Simulation summary

At the r2SCAN, averaged at 300 K level, CaSn2O5 in Cmcm shows an average hole effective mass of 4.13 m0.

At the r2SCAN, averaged at 300 K level, Lu3InGe4O14 in R-3m shows an average hole effective mass of 2.20 m0.